bare Ru(0001), band of the antisymmetric C-H stretch of CH3 bonded to C (6 modes per cell) at the reacting site after the step SiH3(NiPr2) → SiH3* + NiPr2*, 1.0 nm² cell; PBEsol (remark: not checked against measurements; the product may have lower forms); infrared intensity (per cell, field normal to the surface): 6.3 km/mol
bare beta-Si₃N₄ (0001), band of the torsion of CH3 bonded to N (mixed with the skeletal bend at Si bonded to three C and N; one mode per cell) at the reacting site after the step SiMe3(NMe2) → SiMe3* + NMe2*, slab model with a cell area of 1.5 nm²; PBEsol (remark: not checked against measurements; the product may have lower forms; less sure, as it couples to atoms that were held; rough, from few k-points); infrared intensity (per cell, summed over both in-plane directions): 12 km/mol
hydroxyl-covered (0001) face of alpha-Al₂O₃ with 15.3 bridged OH groups/nm², band of the antisymmetric C-H stretch of CH3 bonded to O (4 modes per cell) at the reacting site after the step O-H* + SiPh(OMe)3 → O-SiPh(OMe)2* + MeOH, slab model with a cell area of 1.4 nm²; r²SCAN+rVV10 (remark: not checked against measurements; the product may have lower forms); infrared intensity (per cell, field normal to the surface): 16 km/mol
α-cristobalite SiO₂(101) slab bearing 4.9 single silanols (≡Si-OH) per square nanometer of surface, band of the torsion of OH bonded to Si (the 2nd highest in wavenumber of 3 such; one mode per cell) at the reacting site after the step Si-O-H* + HfCl4 → Si-O-HfCl3* + HCl (earlier: SiCl4 binds at O-H and loses Cl as HCl, then H2O replaces the grafted group's Cl with OH, releasing HCl (three times)), slab model with a cell area of 1.6 nm²; rev-vdW-DF2 (remark: not checked against measurements; the product may have lower forms; less sure, as it couples to atoms that were held); infrared intensity (per cell, field normal to the surface): 3.0 km/mol